Calculated properties

Crystal	Symmetry	Functional	Result
K$_2$SrV$_3$F$_{12}$	C2/m, monoclinic	r²SCAN+U	V–F nearest-neighbor distance 1.91 Å; Sr–F nearest-neighbor distance 2.38 Å; K–F nearest-neighbor distance 2.66 Å
In$_3$Sb	Pmmm, orthorhombic	r²SCAN+rVV10	E$_{form}$ 0.04 eV per atom
Sr$_2$YNpS$_6$	P2$_1$/c, monoclinic	r²SCAN+rVV10	net spin moment 0.00 μB/atom
Pb2MnAlS5	Cmc2_1, No. 36	r²SCAN	Pb 6s orbital occupancy per atom 1.9; band center ε_6s − E$_{VBM}$ of occupied Pb states -7.15 eV; Pb 6p orbital occupancy per atom 1.5; Mn 3d orbital occupancy per atom 5.2; band center ε_3d − E$_{VBM}$ of occupied Mn states -3.16 eV; Al 3p orbital occupancy per atom 1.6